DFT results

rhombohedral TaTe2 [R-3m]; LDA; energy of formation -0.34 eV per atom
rhombohedral AgCuTa2O6 [R32]; optB86b-vdW; calculated band gap 0.80 eV